Simulation summary

HfO4Zr (Pc), Si on the Hf site (Si_Hf), total magnetic moment 1 μB for q = -1 and 0 μB for q = -2 by HSE06 (remark: such energies were too low in their lab check) -> vertical defect-to-conduction-band transition energy, initial charge -2 1.99 eV
bare GaN(10-10), ordered monolayer of the phosphonic acid C6H2F5O3P (R-PO(OH)2 → RPO3H* + H*, R = pentafluorophenyl, H* on a surface anion), 3.04 molecules per nm², 1 per cell by rev-vdW-DF2 (remark: not checked against measurements; protons moved, so the layer isn't quite the equation's product) -> energy change per molecule on reaction of the gas with the uncoated surface (negative if energy is released) -5.54 eV, monolayer formation energy per unit area from the uncoated surface and the gas (negative if favourable) -16.9 eV/nm²
GaAlAs2 in the P-4m2 structure with 12.5% Cd occupancy of the Al sublattice (1.4×10²¹ cm⁻³), ordered alloy phase, periodic dopants in the neutral charge state, undoped r2SCAN lattice vectors, spin-orbit effects omitted by LAK on r2SCAN geometries (remark: the same calculation in HSE06 missed its lab check) -> calculated E_g(charged) − E_g(neutral) for the undoped host with as many holes in jellium 0.018 eV, absorption-edge blueshift for the pristine host with as many holes and a uniform compensating background 0.340 eV, Drude effective mass of the pure host with as many valence-band holes on a homogeneous negative background 0.529 m_0, bare plasma energy of the undoped host with the same number of holes in jellium 1.89 eV
tetragonal (P42/nmc) Hf0.5Zr0.5O2 with Ta on 12.5% of the cation sites and N on 6.25% of the anion sites, stress-free, one quasi-random Hf14Zr14Ta4O60N4 cell by r2SCAN+rVV10 (remark: the tetragonal cell is distorted, and is tetragonal only on average; the atoms moved further after the cell was relaxed, which leaves some stress) -> average volume per cation 33.39 Å³
CNb (Fm-3m), under [100] uniaxial tensile stress by r2SCAN (remark: past the first instability in r2SCAN) -> minimum eigenvalue of the acoustic tensor at 7.5% tensile strain 138.6 GPa, minimum eigenvalue of the acoustic tensor at 12.5% tensile strain 58.4 GPa
zinc-blende ZnS (F-43m), Zr on Zn's site by HSE06 (remark: less sure for a partly filled d or f shell; the host's gap may be too narrow) -> (2+/+) thermodynamic transition level above the valence band edge 1.70 eV, (2+/+) thermodynamic transition level below the conduction band edge 1.67 eV, (+/0) thermodynamic transition level above the valence band edge 2.71 eV, (+/0) thermodynamic transition level below the conduction band edge 0.67 eV
F-43m AlP with [Mg_Al] = 1.5×10²¹ cm⁻³ (6.25% of Al sites), neutral dopants on a regular lattice, r2SCAN cell of the dopant-free crystal, SOC off by HSE06 on r2SCAN geometries (remark: this method missed its lab check) -> calculated doping-induced change in the separation of the host-like conduction and valence band edges -0.054 eV
clean Si(001)-2×1, band of the antisymmetric Ge-H stretch of GeH2 bonded to Ge (one mode per cell) at the reacting site after the step Ge2H6(g) → Ge2H5* + H* (at neighbouring atoms of two dimers in one row (bare Si and bare Si)), 2.4 nm² cell by r2SCAN+rVV10 (remark: not checked against measurements; the product may have lower forms) -> IR intensity per cell from the dynamic dipole normal to the surface 0.8 km/mol
Cu (Fm-3m), ordered alloy formed by replacing 1 out of every 16 Cu atoms with P, neutral Cu15P cell of space group Im-3m, uniaxial tension along [110], other stress components relaxed by PBEsol -> σ_true (tension, ε = 8.8%) 4.48 GPa, σ_true (tension, ε = 10%) 4.08 GPa
elementary step Zr(CH3O)(CH3)* → Zr(CH3O)* + CH3* on the Al-terminated D0₂₃-ZrAl3(110) slab by rev-vdW-DF2 (remark: this method missed its lab check; the saddle has no imaginary mode on a rigid slab) -> E_a from the adsorbed reactant 0.77 eV
diffusion of the pair of substitutional Sb and a vacancy on Si sites along the Σ5 (310)[001] symmetric tilt grain boundary in fluorite CoSi2 by PBEsol (remark: not checked against measurements) -> defect segregation energy, E_seg, from the CoSi2 bulk to the boundary (negative for attraction) -2.26 eV
the aqueous cleavage of the Si-O bond of SiF3-OSn(OH)3 (a cluster model of a silicate of Sn) by H3PO4, 3 further explicit waters, etchant at 1 mol/L, associative path by PBE0-D3(BJ)/SMD//B3LYP-D4 (remark: this method missed its lab check; includes the metal's uptake of water; the metal may hold too few waters; forms with a further bridge, which can be much lower, were left out) -> ΔG_RC relative to isolated reactants (T = 25 °C) -45.9 kJ mol⁻¹, G_rel of the 1st TS (forming Si–O bond, 25 °C, zero at separated reactants) -6.7 kJ mol⁻¹, ΔG of the first intermediate (adduct) vs. separated reactants at 25 °C -35.5 kJ mol⁻¹, Gibbs free energy of TS2 (2 H transfers) relative to the separated reactants at 25 °C -9.1 kJ mol⁻¹, second-intermediate free energy referenced to the free reactants (adduct, 25 °C) -19.2 kJ mol⁻¹, ΔG(isolated reactants → TS3) at 25 °C with the Si-O bond forming in TS3 -6.4 kJ mol⁻¹
HfSiO4 (I41/amd), B on Si's site next to F on O's site, charge -1, spin 1/2, about Cs symmetry, nucleus: O with 1 B at 1.46 Å and 2 Hf at 2.09 to 2.21 Å, 1.46 Å from the atom with the most spin, mean of 2 alike by HSE06 (remark: this charge is never the stable one) -> site-projected net spin of p character (PAW sphere) 0.019 electrons
4H-SiC(0001), with one H on each top Si atom, etch step (*C)3Si• + HF(g) → (*C)3SiF + H(g) (the dangling bond taking F from HF), 0.98 nm² cell by r2SCAN+rVV10 (remark: not checked against measurements; includes a rearrangement after desorption; on the hexagonally stacked one of this polytype's two terraces) -> desorption energy of the gas-phase product -0.11 eV
alpha-quartz GeO2, F on the O site (F_O), net magnetization 1 μB (q = 0), 0 μB (q = -1), metastable geometry for q = 0 by r2SCAN (remark: one charge is never the lowest (negative U); it has rearranged away from the named sites; the carrier moves to other atoms on the way, and a lower barrier may exist; one vibration describes it poorly; such barriers missed their lab check, and real ones can be far lower) -> classical h⁺ capture barrier (CCD curve crossing, q_initial = -1) 0.32 eV
GaAl7N8 (Cm), Se on N's site, an ordered alloy, on the 4b site with 3 Al + 1 Ga neighbours at a mean 1.90 Å by HSE06 -> d_min(Se–Al), q = +1 2.27 Å, displacement of Se from the lattice site in charge state +1 0.07 Å, d_min(Se–Al), q = 0 2.28 Å, displacement of Se from the lattice site in charge state 0 0.16 Å, d_min(Se–Al), q = -1 2.28 Å, displacement of Se from the lattice site in charge state -1 0.23 Å
B occupying a lattice site of Si with additional H near the interface between a film of Si4O5N2 and its Si(001) substrate, 3.5 angstroms inside the silicon from interface 1 by HSE06 (remark: one site in one model; not checked against measurements) -> energy gain on capture of a free H atom (positive if bound) without change of the charge state -1 1.21 eV, binding energy referenced to a single H atom in vacuum (p-type limit with E_F at the Si VBM, positive for exothermic binding) 2.62 eV, E_bind (isolated H atom reference, E_F = E_V + E_g/2 of Si, > 0 if bound) 2.06 eV, hydrogen binding energy referenced to the free atom for a Fermi level at the silicon conduction band edge (positive when bound) 1.50 eV
reaction Mo(N(CH3)2)4* → Mo(CH3NCH2)(N(CH3)2)3* + H* on Mo(321) precovered with 10.8 H per nm², surface cell area 1.67 nm² by harmonic transition-state theory on RPBE//rev-vdW-DF2 (remark: the barrier may be too low, as DFT didn't follow the whole path; may be too fast, as any rise to the separated fragments isn't counted) -> common logarithm of the reaction probability per surface collision from the gas phase at 300 °C, layer blocking not included -19.4
interstitial H near the interface of ZrO2/SiO2 on Si(001), 4.9 Å into the amorphous ZrO2 from interface 2, the first interface of SiO2 with ZrO2, bonded to 1 O at charge +1, bonded to 3 Zr at charge -1 by r2SCAN (remark: one site in one model; one charge is only metastable; the same calculation in HSE06 missed its lab check) -> E_t − E_v (+1/-1), Si -0.01 eV
amorphous phase of In-Ga-Zn-O with 5:1:3 cation stoichiometry, In atom (bonded to 5 O; 3.89 Å from the defect) at an O vacancy with one H 2.5 Å away (charge -1; as H on metal; the missing O was bonded to 3 In and 1 Zn; the metals nearest to the vacant site are In at 1.6 Å, In at 1.8 Å, Zn at 2.7 Å, In at 2.7 Å and In at 3.3 Å) by r2SCAN (remark: such values missed their lab check, which had only other elements; a learned potential made the glass; metals trap two of the electrons, and in HSE06 such forms are almost never as stable as charge +1) -> ¹¹⁵In quadrupolar coupling constant C_Q -132 MHz, electric-field-gradient (EFG) asymmetry η 0.67
a bilayer of PtSSe (Se-Pt-S from the bottom) on ZrS2 in AbC CaB stacking, sites lettered from the bottom, anions in capitals, strained to a common lattice by optB86b-vdW (remark: not checked against measurements) -> out-of-plane potential difference (top minus bottom, in vacuum) -532.3 mV
Si-O bond breaking by OH⁻(aq) in SiO2 modeled as a SiF3-OSiH3 cluster, explicit solvation by 6 further H2O, 1 mol dm⁻³ etchant, associative mechanism as an alternative to the lowest route found by r2SCAN-D4/SMD//B3LYP-D4 (remark: this method missed its lab check; rough, as a constrained structure stands in for a saddle) -> maximum Gibbs energy rise from the reactants or any minimum to a later transition state at 25 °C 42.6 kJ mol⁻¹
bixbyite O3Y2, Al on the Y site next to F on the O site (Al_Y–F_O), ground-state configuration in each charge state by DD-r2SCAN (remark: the supercell may bias an open shell's anisotropy; not checked against measurements) -> (dE_f/dε_∥)_min over orientations, (001) biaxial strain, tension positive, q = 0 90 meV/%, upper bound over defect orientations of the formation energy change per unit tensile biaxial strain in the (001) plane, defect charge 0 113 meV/%, rate of change of the formation energy with uniaxial-stress tensile strain along [110], q = 0, lowest value over orientations 15 meV/%, strain derivative of the defect formation energy for uniaxial stress along [110] (tensile strain positive), charge state 0, maximum over defect orientations 66 meV/%
reaction Al(Me-amd)I* → AlI* + Me-amd* on Al-terminated NiAl(100), Me-amd: N,N'-dimethylacetamidinate by optB88-vdW//rev-vdW-DF2 (remark: this method puts whole depositions too far uphill) -> reaction energy relative to isolated adsorbed species, without coadsorbate interactions -0.12 eV